Computed values

## Mg2PtO4 [Imma], temperature: 300
r2SCAN results
fractional four-phonon contribution to the inverse lifetime of heat-carrying phonons at 300 K from Boltzmann transport theory at the r2SCAN level: 3 %
phonon MFP at 50% of cumulative κL at 300 K from the Boltzmann transport equation with r2SCAN: 147.3 nm

## CaGa2N2 [P63/mmc]
DD-r2SCANH with spin-orbit coupling results
calculated electronic band gap: 2.67 eV